Within EV93, a neutral missing Ru atom (v_{Ru}) (7-fold site) in La8Ru3Pt2 (P-1, #2) (26-atom cell) is found to have a density of states N(E) averaged over approximately E_F ± 0.4 eV of 0.830 states/eV per atom.
Zr8In2C3N3 (P-3m1, #164) was studied in vdW-DF3-opt1, where its density of states N(E) averaged over approximately E_F ± 0.4 eV equals 0.276 states/eV per atom.
A neutral N vacancy (site 3 of 7) in HfZr5NbN7 (R3m) (42-atom cell) was studied in HSE06, where its density of states N(E) averaged over approximately E_F ± 0.4 eV equals 0.262 states/eV per atom.
Within PBEsol, a substitutional Pb impurity at the Ge site (Pb_{Ge}) in V5BGe3 (P63/mcm, #193) (16.7% Pb) is found to have a density of states N(E) averaged over approximately E_F ± 0.4 eV of 0.776 states/eV per atom.